Simulation summary

Q: What does r2SCAN+rVV10 give for a surface O atom (bonded to 2 Si, and to Mo of the adsorbate; 2.0 Å below the adsorbate-free surface's top heavy atom) beside reacted Mo(NMe2)4 (inserted into a surface Si-O bond) on amorphous SiO<sub>2</sub> with a surface fluorine density of 4.1 nm⁻² (surface coverage 0.69 nm⁻²) (remark: one small patch, and a learned potential made the glass; the surface is metastable, as it has a lower form; other products may be lower)?
A: The minimum O–Si bond length is 1.66 angstrom, the d<sub>max</sub>(O–Si) is 1.67 angstrom and the O–Mo(ads) bond length is 2.57 angstrom.